DFT results

Compound; Symmetry; System; Theory; V/N [Å3/atom]
monoclinic Mn3Sn2O9; Cc, no. 9; -; PBE+U; 13.7
monoclinic GeSi3; C2/m, no. 12; under an applied pressure of 1 GPa; DFT (PBEsol); 20.5